{"compound": "Nb (single atom) / free-standing pristine 1L 1T-TiS2", "system": "as adsorbed", "method": "r2SCAN+rVV10", "remark": "this method missed its lab check", "distance from the sheet's mid-plane [Å]": 2.29}
{"compound": "Ni3Al", "space_group": "Pm-3m", "system": "H bound to the Al vacancy, 5 Ni adjacent to H, one Ni atom relocated from its regular position to one of the Al sites", "method": "r2SCAN", "remark": "run without spin, though r2SCAN would give the crystal moments", "vibrational energy ħω of H in the fixed host (lowest of three modes) [meV]": 83, "vibrational energy ħω of H in the fixed host (middle of three modes) [meV]": 116, "vibrational energy ħω of H in the fixed host (highest of three modes) [meV]": 117}
{"compound": "Co at the symmetric Σ9 (221)[1-10] tilt GB in Cu (fcc)", "system": "substitutional (Cu replaced), solute loading 5.21 atoms per nm²", "method": "LDA + Landauer transport", "remark": "the same calculation in r2SCAN missed its lab check on pure metals' clean boundaries; the solute hardly binds there; the solute's site lies off the boundary plane; what a magnetic solute adds depends strongly on the functional", "specific resistance of one spin channel alone (spin up) [fΩ m²]": 0.562, "specific resistance of one spin channel alone (spin down) [fΩ m²]": 1.64}
{"compound": "the reaction CH2NH2* → CH2* + NH2* on Al/Ir-terminated IrAl(110)", "method": "optB88-vdW//rev-vdW-DF2", "remark": "not checked against measurements", "reaction energy (each species adsorbed separately) [eV]": 0.16}
{"compound": "the gas-phase ion-pair formation e⁻ + InCl(OMe) → In(OMe)⁺ + Cl⁻ + e⁻", "method": "ωB97M-V//ωB97X-D3(BJ)", "remark": "not checked against measurements", "thermochemical threshold energy at 0 K [eV]": 6.68}
{"compound": "an adlayer of atomic Zn on Co(0001)", "system": "0.85 nm² cell", "method": "RPBE//rev-vdW-DF2", "remark": "not checked against measurements; lies above a mixture of thinner and denser layers in rev-vdW-DF2", "mean adsorption energy per adsorbate (negative if bound) (4.7 per nm²) [eV]": -0.99, "mean adsorption energy per adsorbate (negative if bound) (7.1 per nm²) [eV]": -1.04, "mean adsorption energy per adsorbate (negative if bound) (9.4 per nm²) [eV]": -1.04}
{"compound": "α-quartz SiO2", "system": "(H(i) + V(Si)) complex, q = 0, S = 1/2, approximately C1 symmetry", "method": "r2SCAN on HSE06 geometries", "net spin on all the H atoms [electrons]": 0.00, "net spin on all the O atoms [electrons]": 1.00, "net spin on all the Si atoms [electrons]": 0.00}
{"compound": "first intermediate in the aqueous cleavage of the Si-O bond of SiH-O at a corner of the cage Si4O6, whose other corners bear H (a cluster model of hydrogen silsesquioxane) by OH⁻", "system": "3 further explicit waters, etchant at 1 mol/L, associative path; at this point: adduct", "method": "ωB97M-V/SMD//B3LYP-D4", "Si-O Wiberg bond order (bond to the leaving group)": 0.56, "intrinsic atomic orbital charge on the central Si [e]": 1.59, "intrinsic atomic orbital charge on the leaving O [e]": -1.03}
{"compound": "ionizing collision of an electron with a free PI3 molecule producing PI2 + I⁺ + 2e", "method": "B2GP-PLYP-D3(BJ)//ωB97X-D3(BJ)", "remark": "not checked against measurements", "thermochemical threshold energy at 0 K [eV]": 12.13}
{"compound": "single H trapped at an O vacancy in amorphous Ga–Zn–O with an Ga:Zn cation ratio of 1:5", "system": "6-site average, local environment 1 Ga + 3 Zn", "method": "HSE06", "remark": "a learned potential made the glass; not checked against measurements", "reaction energy per H of filling the vacancy from H2 gas (negative if favourable) (charge 0 when empty and +1 when filled, Fermi level at the conduction band minimum) [eV]": -0.22, "reaction energy per H of filling the vacancy from H2 gas (negative if favourable) (charge +2 when empty and +1 when filled, Fermi level at the conduction band minimum) [eV]": -1.20}
{"compound": "3C-SiC (F-43m) containing 3.0×10²¹ cm⁻³ of substitutional Sn_C (6.25% of the C sublattice)", "system": "periodically repeated neutral dopants, lattice constants fixed at the undoped r2SCAN values, no SOC", "method": "r2SCAN", "remark": "not checked against measurements; the doped cell is a semimetal; the valence band edge is ill-defined", "shift on doping of the lowest level into which the valence band edge splits [eV]": -0.628, "spectral weight of the lowest level into which the valence band edge splits [%]": 57, "shift on doping of the second-lowest level into which the valence band edge splits [eV]": 1.197, "spectral weight of the second-lowest level into which the valence band edge splits [%]": 36}
{"compound": "o-ZrO2 (Pca2₁, polar) with 3.12% of O sites vacant and uncompensated", "system": "(001) film under +2% biaxial epitaxial strain, Zr32O62 cell", "method": "r2SCAN+rVV10", "effective coordination number of Zr": 6.4, "mean bond length of Zr [Å]": 2.156, "effective coordination number of O": 3.4, "mean bond length of O [Å]": 2.156}
{"compound": "the gas-phase dissociative electron attachment e⁻ + RhCp(CO)(py) → Rh(CO)(py) + Cp⁻", "system": "py: pyridine", "method": "r2SCAN-D4//ωB97X-D3(BJ)", "remark": "not checked against measurements", "thermochemical threshold energy at 0 K [eV]": 1.38}
{"compound": "tin-doped ZrO2, monoclinic P21/c polymorph, 25% cation-site doping", "system": "0 GPa, Zr24Sn8O64 quasirandom supercell, single configuration", "method": "r2SCAN+rVV10", "mean static permittivity (at fixed strain)": 19.9, "lowest principal static permittivity (at fixed strain)": 15.4, "middle principal static permittivity (at fixed strain)": 19.9, "highest principal static permittivity (at fixed strain)": 24.4}
{"compound": "titanium–technetium neutral-atom pair in isolation", "system": "zero of energy at infinitely separated atoms, lowest electronic state obtained", "method": "scalar-relativistic LDA", "remark": "not checked against measurements", "interaction energy (0.25 Å apart) [eV]": 9762.9, "interaction energy (0.3 Å apart) [eV]": 6500.0, "interaction energy (0.35 Å apart) [eV]": 4352.9, "interaction energy (0.4 Å apart) [eV]": 3021.6, "interaction energy (0.45 Å apart) [eV]": 2170.1, "interaction energy (0.5 Å apart) [eV]": 1592.9}
{"compound": "wurtzite-type ZnO with magnesium substituted on 16.7% of the cation sites", "system": "(0001) layer biaxially strained by +3%, one Zn40Mg8O48 quasirandom cell, no configurational averaging", "method": "PBEsol", "remark": "the same calculation in r2SCAN+rVV10 missed its lab check", "optical permittivity perpendicular to c": 4.63, "optical permittivity along c": 4.66}
{"compound": "zincblende Si0.5Ge0.5", "system": "(V(Si) + P(Ge)) complex, an ordered alloy, charge -2, spin 1/2, about Cs symmetry, nucleus: Ge with 3 Si at 2.42 to 2.47 Å, with the most spin, mean of 2 alike", "method": "HSE06", "remark": "the isotropic part lacks core polarization", "principal ⁷³Ge hyperfine value (smallest in size) [MHz]": -206, "principal ⁷³Ge hyperfine value (middle in size) [MHz]": -208, "principal ⁷³Ge hyperfine value (largest in size) [MHz]": -231}
{"compound": "oxygen vacancy near the a-SiO2/a-InGaZnO4 interface", "system": "0.8 Å into the amorphous InGaZnO4 from interface 1, total charge 0, reaction: among the atoms of the O vacancy + H2, a step that breaks Ga-H, In-O, In-O, In-Si and O-H and forms Ga-H, In-O, In-O and Si-H", "method": "r2SCAN+rVV10", "remark": "one path at one site in one model; a more direct path may be much lower; not checked against measurements", "forward barrier [eV]": 1.34, "reverse barrier [eV]": 1.60}
{"compound": "Ni2ScAl", "space_group": "Fm-3m", "system": "structure optimized with r2SCAN", "method": "HSE06", "mean Fermi velocity [×10⁵ m/s]": 6.92}
{"compound": "a-InGaZnO4 at a low density of 5.53 g/cm³", "system": "Zn atom (bonded to 4 O; to 5 O without the defect; 3.98 Å from the defect) at an O vacancy holding one H (charge +1; as H on metal; the missing O was bonded to 1 Ga and 2 Zn; nearest metals Ga at 1.7 Å, Zn at 1.8 Å, Zn at 2.4 Å, Zn at 3.3 Å and Zn at 3.4 Å)", "method": "HSE06 on r2SCAN geometries", "remark": "such values missed their lab check; a learned potential made the glass; the sign means little, as η is near 1", "quadrupole coupling C_Q of ⁶⁷Zn [MHz]": 22.6}
{"compound": "hcp Ru(0001) with a flat, clean surface", "system": "101 Å² surface supercell", "method": "r2SCAN + Boltzmann transport", "remark": "this method missed its lab check", "diffuseness 1 - p of electron scattering (share of drift momentum lost, 0 if specular)": 0.035, "added resistivity times thickness per surface of a thick film [μΩ cm nm]": 0.25, "diffuseness 1 - p of electron scattering (share of drift momentum lost, 0 if specular) (before relaxation)": 0.035, "added resistivity times thickness per surface of a thick film (if it were fully diffuse) [μΩ cm nm]": 7.15}
{"compound": "Mg-doped layered hexagonal ZnO (66.7% of cation sites, layers held flat)", "system": "Mg32Zn16O48 SQS supercell, one configuration, coherent with wurtzite (0001) at 0% biaxial strain", "method": "HSE06 on r2SCAN+rVV10 geometries", "remark": "not checked against measurements", "highest filled level relative to the wurtzite film's (aligned at the anions) [eV]": 0.43, "lowest empty level relative to the wurtzite film's (aligned at the anions) [eV]": 0.66}
{"compound": "3C-SiC", "space_group": "F-43m", "system": "Fe(Si), charge state -1, 5 unpaired electrons", "method": "r2SCAN", "distance from Fe to C (the 4 nearest C) [Å]": 2.00, "stretching force constant between Fe and C (the 4 nearest C) [eV/Å²]": 8.4}
{"compound": "amorphous 3:1:2 indium-gallium-zinc oxide", "system": "O atom (bonded to 2 In and 1 Ga at 1.85 to 2.14 Å), pristine structure from quench run 1", "method": "r2SCAN", "remark": "such values missed their lab check; a learned potential made the glass", "quadrupole coupling C_Q of ¹⁷O [MHz]": 4.86, "field-gradient asymmetry η": 0.43}
{"compound": "amorphous 1:1:2 indium-gallium-zinc oxide", "system": "Zn atom (bonded to 5 O at 1.98 to 2.29 Å), pristine structure from quench run 1", "method": "LAK on r2SCAN geometries", "remark": "such values missed their lab check; a learned potential made the glass; the sign means little, as η is near 1", "quadrupole coupling C_Q of ⁶⁷Zn [MHz]": -18.6}
{"compound": "non-polar orthorhombic (Pbcn) HfO2 with Sb on 18.8% of the cation sites and compensating vacancies on 4.69% of the O sites", "system": "stress-free, one quasi-random Hf26Sb6O61 cell", "method": "PBEsol", "remark": "not checked against measurements", "energy relative to the polar Pca21 phase [meV per formula unit]": 41.9}
{"compound": "amorphous In-Ga-Zn oxide (In:Ga:Zn = 1:3:2)", "system": "O atom (bonded to 2 Ga and 1 Zn; 2.67 Å from the defect) at an O vacancy holding one H (charge -1; as H on metal; the missing O was bonded to 1 In and 2 Ga; nearest metals Ga at 1.8 Å, Ga at 2.0 Å, Ga at 2.8 Å, In at 3.0 Å and Zn at 3.3 Å)", "method": "LAK on r2SCAN geometries", "remark": "such values missed their lab check; a learned potential made the glass; metals trap two of the electrons, and in HSE06 such forms are almost never as stable as charge +1; includes a lasting rearrangement of the glass", "quadrupole coupling C_Q of ¹⁷O [MHz]": 5.46}
{"compound": "the gas-phase dissociative electron attachment e⁻ + NbI2 → NbI + I⁻", "method": "ωB97M-V//ωB97X-D3(BJ)", "remark": "not checked against measurements", "thermochemical threshold energy at 0 K [eV]": 0.45}
{"compound": "the aqueous cleavage of the Sn-O bond of Sn(CH3)(OH)2-OSn(OH)2CH3 (a cluster model of a tin-oxo resist) by two HF", "system": "3 further explicit waters, etchant at 1 mol/L, its parts already together, a path on which the metal first binds the new group", "method": "ωB97M-V/SMD//B3LYP-D4", "remark": "this method missed its lab check; in ωB97M-V/SMD it lies below a neighboring minimum, so is no barrier from that side; includes the metal's uptake of water; the metal may hold too few waters; forms with a further bridge, which can be much lower, were left out", "Gibbs energy of the second transition state relative to the separated reactants (2 H transfers, 25 °C) [kJ/mol]": -26.4}
{"compound": "hydrolytic cleavage of Si(CH3)(OH)2-OSi(OH)3 (model cluster for low-k SiOCH) at its Si–O bond with the aid of H3PO4 in aqueous medium", "system": "direct mechanism with no adduct intermediate, 3 additional explicit waters, etchant concentration 1 mol/L", "method": "LC-ωPBE-D3(BJ)/SMD//B3LYP-D4", "remark": "this method missed its lab check", "Gibbs energy of the reactant complex relative to the separated reactants (25 °C) [kJ/mol]": 12.9, "Gibbs energy of the transition state relative to the separated reactants (Si-O forms, Si-O breaks and 2 H transfers, 25 °C) [kJ/mol]": 84.2, "Gibbs energy of the product complex relative to the separated reactants (25 °C) [kJ/mol]": 19.2}
{"compound": "Cl + Al(CH3)3 → HCl + Al(CH2)(CH3)2 (abstraction, gas phase)", "method": "ωB97M-V//ωB97X-D3(BJ)", "reaction enthalpy at 298 K [kJ/mol]": -20.6, "Gibbs energy of reaction at 100 °C and 1 bar [kJ/mol]": -32.2, "Gibbs energy of reaction at 200 °C and 1 bar [kJ/mol]": -35.9, "Gibbs energy of reaction at 300 °C and 1 bar [kJ/mol]": -39.7, "Gibbs energy of reaction at 400 °C and 1 bar [kJ/mol]": -43.5}
{"compound": "Al(CH3)Cl2 adsorbed on Al-terminated Al3Ta(110)", "method": "RPBE//rev-vdW-DF2", "remark": "the same calculation in rev-vdW-DF2 missed its lab check", "adsorption energy (negative if bound) [eV]": -1.15, "formation energy (against Al(s), CH4(g), HCl(g) and H2(g)) [eV]": -2.58}